DFT results

We ran MACE-MPA-0 (machine-learned potential) on the (10-10) surface of BaCu2In in P63/mmc (7.8 Å film) and found that its specific surface energy is 0.71 J m⁻².
When tetragonal SrCaSO in I4$_{1}$md is calculated with MACE-MPA-0 (machine-learned potential), the mean atomic volume is 20.8 A^3/atom.
We ran AM05 on neutral C in an interstitial position (C$_{\mathrm{i}}$) in trigonal nickel hydride Ni$_{2}$H in P$\bar{3}$m1 (27-atom simulation cell) and found that its D(E) averaged from about 0.4 eV below to about 0.4 eV above E$_{F}$ is 1.054 states/eV per atom, its total spin moment m$_{s}$ of the cell is 0.004 Bohr magnetons and its largest atomic spin magnetic moment is 0.001 Bohr magnetons.
When a neutral Sn-site vacancy (V$_{\mathrm{Sn}}$) (site 2 of 2) in a sheet of hafnium niobium tin sulfide HfNbSn$_{2}$S$_{8}$ (36-atom simulation cell) is calculated with r2SCAN meta-GGA (remark: doubtful), the work function φ is 6.56 eV.